Simulation summary

* bare Pt(111) vs. a-SiO2 (4.1 OH/nm²), initial uptake of MoOF4 with no inhibitor, precursor pressure of 10 Pa: transition-state theory on r²SCAN+rVV10 (no better than guessing on published processes) (remark: this method missed its lab check on sticking probabilities; first steps on ideal surfaces, not a film's selectivity; one patch of a glass that a learned potential made; the limits are for a further step that takes 1 s or no time; the slab has a lower form; this approach missed its lab check on selectivity) lower bound on the orders of magnitude by which uptake is faster on Pt(111) than on SiO2 at 250 °C -15.2, lower bound on the orders of magnitude by which uptake is faster on Pt(111) than on SiO2 at 400 °C -14.9, lower bound on the orders of magnitude by which uptake is faster on Pt(111) than on SiO2 at 550 °C -14.3, upper limit of the common logarithm of the uptake rate on Pt(111) divided by that on SiO2, 250 °C -5.5, upper limit of the common logarithm of the uptake rate on Pt(111) divided by that on SiO2, 400 °C -4.6, upper limit of the common logarithm of the uptake rate on Pt(111) divided by that on SiO2, 550 °C -3.6